At the HSE06 ΔSCF on r2SCAN+rVV10 geometries level, a surface Zn atom (bonded to 3 O, and to Cl of the adsorbate; 1.6 Å below the adsorbate-free surface's top heavy atom) beside intact adsorbed AlMe2Cl on clean amorphous InGaZnO4 (θ = 0.86 nm⁻²) (remark: its lab check passed, but had no case like this; one small patch, and a learned potential made the glass; at best metastable, as a reacted form is lower) shows a ΔE_B(Zn 2p3/2) relative to the substrate line of 0.36 eV.
According to HSE06 ΔSCF on r2SCAN+rVV10 geometries, a surface Zn atom (bonded to 4 O; 1.3 Å below the adsorbate-free surface's top heavy atom; one of 2 alike) beside reacted HBr (split into Br (on Zn) and H (on O)) on hydroxyl-covered wurtzite-type ZnO(0001) bearing 5.6 bridge-bonded OH groups per square nanometer (θ = 0.92 nm⁻²) (remark: its lab check passed, but had no case like this; the slab has an unscreened polarization field; the slab's own field lowers the top's lines by roughly 0.2 eV against the substrate's; other products may be lower) has a ΔE_B(Zn 2p3/2) relative to the substrate line of 0.56 eV.